Calculated properties

orthorhombic AlGa2N2P (Imm2), neutral Al_P center, 30-atom cell, chemical potentials of the pure elements by LAK (remark: doubtful: it includes the strain energy of another functional's geometry) → energy of formation 3.60 eV
CsNiI3 (P63/mmc) by r2SCAN (remark: not the ground state) → largest on-site spin moment 1.436 μ_B
Li6AsSb (P-6m2), (11-20) surface, 11.2 Å film by r2SCAN → surface formation energy 0.62 J/m2
PdNi2Si4 (R-3m), (10-11) surface, 12.6 Å film by r2SCAN → surface formation energy 1.51 J/m2
trigonal ordered SnS1.5Te0.5 (P3m1), Br_S center (site 3 of 6), 1 of 18 replaced by r²SCAN+D3(BJ)+SOC (remark: doubtful: it includes the strain energy of another functional's geometry) → substitution energy E_sub 0.07 eV
β1-AlCu3 (Fm-3m), Cd_Al center, with 25% cadmium by r2SCAN (remark: doubtful: the k-mesh, or the interpolation on it, may be too coarse) → average DOS within approximately ±0.4 eV of the Fermi level 0.288 states/eV per atom
Pb2SnS3 (Pmmn), (110) surface, 11.7 Å film by PBEsol → average nearest-neighbor distance 2.685 Å, film thickness (nucleus to nucleus) 10.20 Å, shortest interatomic distance d_min 2.585 Å
trigonal ordered Ga2.5Al1.5N3As (P3m1), neutral V_N center (site 3 of 6), 48-atom cell, chemical potentials of the pure elements by r²SCAN+SOC → energy of formation 1.35 eV
Mg2HgZnSe4 (I-42m) by r2SCAN → theoretical direct band gap 1.660 eV
chalcopyrite AgAlS2 (I-42d), neutral Ag vacancy, 40-atom cell, from the pure elements by r²SCAN+D4 → energy of formation 1.40 eV
tetragonal Mo4V5 (I4/mmm) by PBEsol (remark: without LO-TO splitting) → highest optical phonon frequency at Γ 289 1/cm
trigonal ordered Ga0.25Al0.75As0.25Sb0.75 (P3m1), (11-20) surface plane, 8.5 Å thick by HSE06 → theoretical band gap 1.83 eV